Simulation summary

H-Ge(111) surface with each top Ge atom singly terminated, etch step F2(g) → F (on a further Ge) + F (on the site's own Ge), with the surface's Ge-Ge and Ge-Ge (the named bond) parted, and Ge-H formed (the first reaction of F2 near the Ge-Ge back bond of (*Ge)3GeH), lateral cell size: 1.25 nm²; HSE06-D3(BJ)//r²SCAN+rVV10 (remark: not checked against measurements); product energy relative to the separated reactants: -3.92 eV
germanium interstitial in amorphous TaC, inserted into the largest voids, then relaxed, average over sites; RPBE on r²SCAN geometries (remark: the same calculation in r2SCAN missed its lab check; a learned potential made the glass; the glass settled further at some sites; some hops don't start from their lowest state; single hops understate the barrier to diffusion); energy barrier of the most facile single hop: 1.39 eV
m-zirconium(IV) oxide, Zr-site Al paired with Zr-site Ga, charge state 0; DFT-r2SCAN (remark: such values missed their lab check, which had only other elements); initial-state chemical shift of the zirconium 3d binding energy for one atom 3.2 Å from the centre of the defect, referenced to the perfect lattice: 0.42 eV; initial-state chemical shift of the zirconium 3d binding energy for one atom 4.1 Å from the centre of the defect, referenced to the perfect lattice: -0.10 eV; initial-state chemical shift of the zirconium 3d binding energy for one atom 4.4 Å from the centre of the defect, referenced to the perfect lattice: -0.06 eV
tetragonal HfSiO4 (hafnium(IV) silicate) [I41/amd], Hf-site Ge, total magnetic moment 0 μB for q = 0 and 1 μB for q = -1; DD-r²SCAN (remark: one charge is never the lowest (negative U); such barriers missed their lab check, and real ones can be far lower); non-radiative electron-capture barrier by Marcus theory, starting from charge state 0: 0.55 eV; ΔEb for h⁺ capture (Marcus), initial charge state -1: 1.29 eV
hexagonal BeO (beryllium monoxide) [P63mc], cleavage fracture on (10-10) planes, WZ, layer spacing at cut 1.56 Å, both faces Be–O terminated; PBEsol on rescaled r²SCAN geometries (remark: not checked against measurements); ideal work of separation to form two surfaces relaxed with (1×1) periodicity: 2.93 J/m2; rigid W_sep (both faces together, unrelaxed): 4.69 J/m2; σ_max of the rigid traction–separation curve (estimated at the r²SCAN peak position): 40.2 GPa
unsupported 6-cation-layer ZrO2 (001) slab cleaved from the monoclinic P21/c phase, 2×1 in-plane supercell, bare slab, 2 Gd replacing Zr plus 1 O vacancy in a 54 Å² cell, dopants in the topmost cation layer; LDA on r²SCAN+rVV10 geometries (remark: the same calculation in r2SCAN+rVV10 missed its lab check; includes the doped film's leaving its phase with the dopants in the middle); energy change on dopant segregation from the film center (negative if energetically preferred): -0.289 eV per Gd
cubic yttrium sesquioxide, Y-site Ca paired with Y-site Ca, charge -1, spin 1/2, on the Y site with 6 O at a mean 2.28 Å and the Y site with 6 O at a mean 2.28 Å, about C1 symmetry, nucleus: O with 4 Y at 2.25 to 2.37 Å, 2.89 Å from the atom with the most spin; r²SCAN on HSE06 geometries (remark: this charge is never the stable one; in a test radical the isotropic part was over 25% off the all-electron value); ¹⁷O A_iso: -14.7 MHz; ¹⁷O anisotropic hfi parameter (A∥ − a)/2: -13.5 MHz
interstitial oxygen in amorphous indium gallium oxide (In:Ga = 1:5), where, in charge state 0, a peroxide bond joins an O with 2.00 and 2.09 Å bonds to Ga and an O with 1.87 and 1.99 Å bonds to Ga, EF at the conduction band bottom, referenced to half the energy of O2; DD-PBE0 (remark: a learned potential made the glass; not checked against measurements, and a related check on crystals missed; a single hole may be bound too weakly; one site in one model); formation energy in charge state -1: -0.11 eV
F-saturated diamond(100)-(2×1) dimer rows, one F per dimer atom, etch step H(g) → H (on its neighbour C), with the surface's C-C parted (the first reaction of H• near the C-C back bond of (*C)2(*CF)CF), in-plane supercell area: 1.01 nm2; r²SCAN+rVV10 (remark: this method missed its lab check on barriers; a higher saddle may lie on the way; another bond may react more easily; semilocal DFT tends to lower or remove radicals' barriers); intrinsic barrier from the adsorbed state: 1.43 eV; saddle-point energy relative to the separated reactants: 1.39 eV; reverse barrier: 0.94 eV
β-trisilicon tetranitride [P63/m], Si-site B paired with a Si-on-N antisite defect, 3-fold Si-coordinated N site, mean distance 1.74 Å, total magnetic moment 1 μB for q = -1 and 0 μB for q = -2, metastable configuration for q = -1; DFT-r2SCAN (remark: one charge is never the lowest (negative U); the same atoms are lower as another defect; such values missed their lab check); full width at half maximum of the emission band at 0 K for electron capture at charge -1: 0.50 eV; emission bandwidth at 0 K for hole capture by a center of charge -2: 0.51 eV
gaseous CoCp, name: (cyclopentadienyl)cobalt; binary-encounter-Bethe (BEB) theory on G0W0 levels//ωB97X-D3(BJ) (remark: not checked against measurements); maximum of the total ionization cross section σ_ion(E) for electron collisions: 17.3 Å²; electron energy E_max at peak ionization cross section: 80 eV
the gas-phase protolysis Ta(OH)3Br2 + H2O → Ta(OH)4Br + HBr; ωB97X-D3(BJ); molar entropy of the transition structure for elementary step 2 of 2 on the singlet PES relative to the separated reactants (298 K, 1 bar): -152.0 J/(mol K); zero-point part of the activation enthalpy with respect to the separated reactants in step 2 of the 2-step singlet mechanism: -7.4 kJ mol⁻¹
amorphous phase of In-Ga-Zn-O with 1:4:1 cation stoichiometry, Ga atom (bonded to 5 O; 2.42 Å from the defect) at interstitial H (charge -1; as a hydroxyl; nearest metals Ga at 2.4 Å, Ga at 2.7 Å, In at 2.8 Å, In at 3.0 Å and Ga at 3.1 Å); DFT-r2SCAN (remark: not checked against measurements; a learned potential made the glass; metals trap two of the electrons, and in HSE06 such forms are almost never as stable as charge +1; without the cell's charged background, about 0.2 eV higher per unit of positive charge; with the core hole its sign may differ); initial-state Ga 1s core-level shift (CLS) from the mean Ga binding energy in the defect-free film: 0.20 eV; Ga 1s binding energy shift in the initial-state approximation, relative to the same atom without the defect: 0.24 eV
Cl on O's site in amorphous InGaZnO4 of low density (5.53 g/cm³), at an O site originally bonded to Ga at 1.85 Å, Zn at 1.93 Å, In at 2.14 Å, Fermi level at the conduction band minimum, against ½Cl2 and ½O2; HSE06 (relaxed in HSE06) (remark: a learned potential made the glass; not checked against measurements; one site in one model; includes a lasting rearrangement of the glass); formation energy in charge state +1: 0.89 eV
TaN [P-62m], Ga migration by the interstitial mechanism; DFT-r2SCAN; Bader charge on Ga in the most stable configuration: -0.48 e; magnetic moment of Ga in the lowest-energy state: 0 Bohr magnetons; defect relaxation volume in the ground state: 19.0 Å3; shortest Ga–N interatomic distance in the most stable configuration: 1.99 Å; shortest Ga–Ta interatomic distance in the most stable configuration: 2.33 Å
otherwise clean InP(111)A-(2×2), reaction CH3* + H* → CH4(g) (recombinative desorption) at two bonded surface atoms (In-CH3 and P-H), 1.80 nm² simulation cell; ωB97M-V//r²SCAN+rVV10 (remark: not checked against measurements); energy change of reaction, final state = separated products: -0.25 eV; ΔEr to the adsorbed product state, prior to desorption: -0.41 eV; product desorption energy: 0.16 eV
SnH2Cl2 + SiH4 → SnH3Cl + SiH3Cl (gas-phase ligand exchange); transition-state theory with Eckart tunneling on ωB97M-V//ωB97X-D3(BJ) (remark: not checked against measurements); base-10 logarithm of the limiting high-pressure rate constant k∞ in cm³ molecule⁻¹ s⁻¹ at 100 °C: -32.3; base-10 logarithm of the limiting high-pressure rate constant k∞ in cm³ molecule⁻¹ s⁻¹ at 200 °C: -28.2; base-10 logarithm of the limiting high-pressure rate constant k∞ in cm³ molecule⁻¹ s⁻¹ at 300 °C: -25.5; base-10 logarithm of the limiting high-pressure rate constant k∞ in cm³ molecule⁻¹ s⁻¹ at 400 °C: -23.6
polar Pca2₁ phase of HfO2 with 12.5 cat.% Y and 6.25 cat.% W, unstressed, one Hf26Y4W2O64 special quasi-random structure, single-domain, long axis labelled 1, positive 3 along the polarization relative to the fluorite parent phase; DFT-HSE06 (remark: not checked against measurements); piezoelectric charge constant d33: -2.3 pm/V; piezoelectric charge constant d31: -7.5 pm/V; piezoelectric charge constant d32: -1.2 pm/V; piezoelectric charge constant d15: -6.0 pm/V; piezoelectric charge constant d24: 4.5 pm/V; d33,f (clamped film, along c): -4.26 pm/V
(10-16)[1-210] symmetric tilt grain boundary of hcp Hf; LAK + Landauer transport (remark: the same calculation in r2SCAN missed its lab check); specific resistance (resistance × area): 3.14 fΩ m²; average reflection probability R: 63.3 %; Landauer–Büttiker conductance per unit area: 0.2013 ×10¹⁵ S/m²
Ti [P63/mmc], Ir migration by the interstitial mechanism; RPBE on r²SCAN geometries (remark: the same calculation in r2SCAN missed its lab check); energy of the highest transition state relative to the substitutional impurity: 1.80 eV
amorphous phase of In-Ga-Zn-O with 5:1:6 cation stoichiometry, O atom (bonded to 1 Ga and 3 Zn; 3.88 Å from the defect) at interstitial H (charge -1; as H on metal; nearest metals Zn at 1.6 Å, Zn at 1.9 Å, In at 2.0 Å, Zn at 2.2 Å and In at 3.4 Å); DFT-r2SCAN (remark: such values missed their lab check; a learned potential made the glass; usually not the lowest form at this charge); ¹⁷O quadrupolar coupling constant C_Q: -3.87 MHz; EFG asymmetry parameter η: 0.55
amorphous HfO2, reaction Hf-O + H2S → Hf-SH + H-O of one molecule with one Hf-O bond, at one 2.12 Å bond picked for a low transition state, with the attacked Hf bonded to 7 O, and the leaving O to 3 Hf at angles of 103° and 141° to the bond; r²SCAN on r²SCAN+rVV10 geometries (remark: not checked against measurements; a learned potential made the glass; other bonds change too; the search is unsure in glasses with a metal); energy of the unreacted molecule adjacent to the bond vs. the isolated molecule and guest-free glass: 0.82 eV
OH-terminated α-cristobalite SiO2(101) bearing 4.9 single Si–OH groups per square nanometer, O atom (in C9H17N2O3Zr; bonded to 2 O) of the adsorbed product of the step O-Zr(C5H5)(NMe2)2* + O3 → O-Zr(C5H5)(NMe2)(NMeCH2-OOOH)* (earlier: ZrCp(NMe2)3 binds at O-H and loses NMe2 as HNMe2), surface coverage 0.61 nm⁻²; r²SCAN on r²SCAN+rVV10 geometries (remark: the product may have lower forms; less sure, as electrons probably drifted into a level that the hole pulls down); adsorbate's uptake of Bader electrons in response to core ionisation (overstates the charge transfer): 0.09
ferroelectric LiNbO3 [R3c], Ag on Nb's site; DD-RSH-CAM (remark: less sure for a partly filled d or f shell; an unsure finite-size correction; the carriers may be the host's own; a charge may not be stable); trap level Et − Ev (6+/4+): 1.29 eV; trap depth Ec − Et (6+/4+): 4.91 eV
hexagonal MoS2 (2H, P63/mmc) with 12.5% Zr occupancy of the Mo site (2.3×10²¹ Zr atoms/cm³), non-SOC calculation, bulk layered phase, ordered array of charge-neutral dopants, undoped lattice constants from r2SCAN+rVV10; TASK on r²SCAN+rVV10 geometries (remark: the same calculation in HSE06 missed its lab check); hole optical mass in the jellium-doped pure host at equal carrier density: 1.07 m0; unscreened plasma energy of the pristine host with as many holes and a uniform compensating background charge: 2.43 eV
(100) surface of Si0.5Ge0.5 in the 2×1 reconstruction with one Cl at each end of every dimer, etch step H(g) → H (on the site's neighbour Si), with the surface's Ge-Si parted (the first reaction of H• near the Ge-Si back bond of (*Si)2(*SiCl)GeCl), near the site: one Si that starts bonded to Si at 2.34, Ge at 2.39, Ge at 2.40 and Ge at 2.40 Å, 1.22 nm² cell; rev-vdW-DF2//r²SCAN+rVV10 (remark: not checked against measurements; one random arrangement of the alloy); ΔE_ads prior to reaction (< 0 when bound): -0.08 eV; product energy relative to the separated reactants: -1.36 eV
solid La(hmds)(C5Me5)2, molecular crystal, SG P-3, 6 f.u./primitive cell; r²SCAN+rVV10//rev-vdW-DF2 (remark: the same calculation in rev-vdW-DF2 missed its lab check on differences between like compounds); static sublimation energy without vibrational contributions: 153.1 kJ mol⁻¹; ΔH_sub(298 K) estimated as ΔE_static − 2RT: 148.2 kJ mol⁻¹
GaAlAs2 in the P-4m2 structure with 3.12% substitution of Ga by Cd (3.4×10²⁰ cm⁻³), ordered alloy, periodically repeated neutral dopants, lattice constants fixed at the undoped r2SCAN values, no SOC; DFT-r2SCAN (remark: the same calculation in HSE06 missed its lab check); Burstein–Moss shift ΔEBM (undoped host, rigid bands, same hole concentration): 0.169 eV; conductivity effective mass of the undoped host with the same number of holes in the rigid-band model: 0.467 m0; unscreened ħω_p (undoped host, rigid bands, same hole concentration): 1.00 eV
amorphous Ga-Zn oxide (Ga:Zn = 1:2), O atom (neighbours Ga at 1.86 Å (which has 4 O), Ga at 1.91 Å (3 O), Zn at 1.99 Å (4 O); 2.02 Å from the defect) at an O vacancy (charge 0; the missing O was bonded to 1 Ga and 3 Zn; nearest metals Ga at 1.4 Å, Zn at 2.0 Å, Zn at 2.4 Å, Zn at 2.5 Å and Ga at 3.4 Å), 1 eV broadening, energy scale calibrated to ZnO's measured peak; LAK with a full core hole on r²SCAN geometries (remark: not checked against measurements; a learned potential made the glass; includes a lasting rearrangement of the glass); O K-edge absorption intensity at the top of peak 1 of 2 (as a cross section): 1.13 Mb; cross section at the 2nd of 2 maxima in the O K-edge NEXAFS: 0.33 Mb
amorphous phase of In-Ga-Zn-O with 3:1:1 cation stoichiometry, O atom (bonded to 2 In, 1 Ga and 1 Zn at 1.92 to 2.31 Å), undefected host, quenched structure no. 7; LAK on r²SCAN geometries (remark: such values missed their lab check; a learned potential made the glass); ¹⁷O quadrupolar coupling constant C_Q: 1.96 MHz
Al(Me-amd)(CH3)2* on mixed Al/Ru-terminated RuAl(110), Me-amd: N,N'-dimethylacetamidinate; optB88-vdW//rev-vdW-DF2 (remark: the same calculation in rev-vdW-DF2 missed its lab check; some starts fell apart, so it may be short-lived); adsorption energy E_ads (negative = bound): -2.05 eV; formation energy referenced to solid Al and gas-phase CH4, NH3 and H2: 2.24 eV
GaN(0001)–Al2SiO5 interface structure, N atom (bonded to 1 Si at 1.70 Å and 3 Ga at 2.02 to 2.08 Å; bonded to the added Si; 1.5 Å into the GaN from the interface at the Ga face (0001) of GaN) at a Ga dangling bond (backed by three N) with Si in place of the Ga (charge +2; 1.4 Å into the GaN from the interface at the Ga face (0001) of GaN) in a stack; DFT-HSE06 (remark: one small model of the interface); IAO-derived net atomic charge q(N) in the ground state: -0.92 e